Computed values

compound & case & theory & remark & result \\
\hline
underdense amorphous InGaZnO$_{4}$ of density 5.24 g/cm³ & O atom (bonded to 2 In and 2 Zn at 1.97 to 2.23 Å), defect-free, melt-quenched sample 4 & DFT (r2SCAN) & such values missed their lab check; a learned potential made the glass & ¹⁷O NMR quadrupolar coupling parameter C_Q -2.04 MHz; quadrupole asymmetry parameter η 0.88 \\
wurtzite CoO(0001) with 5.7 bridging OH per nm² (a model of cobalt's native oxide) versus amorphous SiO2 with 4.1 OH per nm² & initial uptake of tricarbonyl(trimethylenemethane)ruthenium after the inhibitor acetylacetone (enol) (100 Pa; a layer with a one-molecule gap in each cell wherever it stays), precursor at 10 Pa & transition-state theory on HSE06-D3(BJ)//r2SCAN+rVV10 (no better than guessing on published processes) & r2SCAN+rVV10 missed its lab check on sticking probabilities; first steps on ideal surfaces, not a film's selectivity; one patch of a glass that a learned potential made; the limits are for a further step that takes 1 s or no time; the reference surface relaxed to a lower form; the slab has a lower form; this approach missed its lab check on selectivity; uptake on oxidised Co may be too high & lower-bound estimate of the decadic logarithm of the uptake-rate ratio of oxidised Co to SiO$_{2}$ at 250 °C -1.9; lower-bound estimate of the decadic logarithm of the uptake-rate ratio of oxidised Co to SiO$_{2}$ at 350 °C -0.9; upper limit of the common logarithm of the ratio of the uptake rate on oxidized cobalt to that on SiO$_{2}$ at 250 °C 0.4; upper limit of the common logarithm of the ratio of the uptake rate on oxidized cobalt to that on SiO$_{2}$ at 350 °C 3.1 \\